Computed values

HISS predicts that orthorhombic GaZnTiMg (Pmmm, orthorhombic) has a theoretical E_g of 0.00 eV. HSE06 gives La2CoNiO6 (R-3) a theoretical E_g of 1.72 eV. HISS predicts that CuAl3 (P21/m) (on the lattice of AgAl3) has a theoretical E_g of 0.00 eV. WC gives orthorhombic AsAlNP (P222_1, orthorhombic) a theoretical E_g of 0.00 eV. MS1 predicts that LuCuS2 (P-421m) has a theoretical E_g of 1.44 eV. HSE06 gives tetragonal MgTl2GeS4 (I-42m, tetragonal) a theoretical E_g of 1.47 eV. HSE06 gives Sn5Ge4Si (Imm2) (at 6 GPa) (remark: doubtful) a theoretical E_g of 0.22 eV. r²SCAN+D3(BJ) predicts that rhombohedral cadmium gallium telluride (CdGa2Te4) (R-3m, rhombohedral) (with the lattice vectors of MgGa2Te4) has a theoretical E_g of 0.00 eV. HSE06 predicts that trigonal GaB2P3 (P3m1, trigonal) (at 4 GPa) has a theoretical E_g of 0.63 eV. rVV10 predicts that Bi2Se2IBr (Pm) (+0.8% uniaxial strain along [001]) has a theoretical E_g of 0.99 eV. HISS gives Cu2Al (P-3m1) a theoretical E_g of 0.00 eV. HISS gives cubic IrTiP (F-43m, cubic) (at 2 GPa) a theoretical E_g of 2.20 eV. PBEsol gives tetragonal InZnLuY (I4/mmm, tetragonal) a theoretical E_g of 0.00 eV. PBEsol+DMFT predicts that cubic InFe2Ta (Fm-3m, cubic) has a theoretical E_g of 0.00 eV. PBEsol+DMFT predicts that orthorhombic Al2TiHf (Cmmm, orthorhombic) has a theoretical E_g of 0.00 eV. Measurements on Nb3Sb (A15, Pm-3n) at ambient pressure find a band gap of 0 eV (a metal, no gap). HSE06 gives Cr3Si-type Nb3Sb (at 8 GPa) a theoretical E_g of 0.00 eV. As measured, YGa2 (P6/mmm) has a band gap of 0 eV (C32, a metal, no gap). BEEF-vdW gives YGa2 (P6/mmm) a theoretical E_g of 0.00 eV. r²SCAN-L gives tetragonal Ru2ScP2 (I4/mmm, tetragonal) a theoretical E_g of 0.00 eV. r²SCAN gives cubic TaAlSrBaO6 (F-43m, cubic) a theoretical E_g of 4.09 eV. In experiments on CuGaSe2 (chalcopyrite, I-42d), the band gap is 1.72 eV. LDA predicts that tetragonal CGSe (CuGaSe2) (P4_2/m, tetragonal) has a theoretical E_g of 1.27 eV. HSE12 gives trigonal Cd3Zn3SeTe5 (P3m1, trigonal) a theoretical E_g of 1.44 eV. In the lab, unstrained SiC (4H, P63mc) shows a band gap of 3.2 eV (indirect). DD-r²SCANH predicts that 27R-carborundum (R3m, rhombohedral) (under uniaxial strain of +2% in the [0001] direction, other dimensions fixed) has a theoretical E_g of 3.19 eV. PBEsol predicts that orthorhombic SnTiCu2O6 (Pmm2, orthorhombic) (remark: not the ground state; doubtful: the pseudopotential, basis or grid may have caused an error) has a theoretical E_g of 0.74 eV. Experiment gives Cu2SrO2 (I41/amd) a band gap of 3.2 eV (p-type). DSH gives tetragonal Cu2SrO2 (I4_1/amd, tetragonal) a theoretical E_g of 4.04 eV. HSE06 gives cubic GaRb3H6 (Fm-3m, cubic) a theoretical E_g of 2.55 eV. rVV10 predicts that C2F4 (P21/c) (at 4 GPa) (remark: doubtful: two programs disagree under rVV10) has a theoretical E_g of 4.97 eV. r²SCAN gives GeSi5 (Imm2) (at 4 GPa) a theoretical E_g of 0.69 eV. SOGGA gives TaSn3S5Te3 (Pm) a theoretical E_g of 0.00 eV. HSE06 predicts that rhombohedral WCrF6 (R-3, rhombohedral) has a theoretical E_g of 1.74 eV. r²SCAN gives hexagonal AgSrP (P6_3/mmc, hexagonal) (with the lattice vectors of BaAgP) (remark: doubtful: the gap is so narrow that the bands may be crossed or inverted) a theoretical E_g of 0.14 eV. HSE06 gives tetragonal anhydrous magnesium sulfate (MgSO4) (I-4, tetragonal) (-1% [001] uniaxial strain) a theoretical E_g of 7.45 eV. optB88-vdW predicts that monoclinic MoSi3C4 (Cm, monoclinic) has a theoretical E_g of 0.00 eV.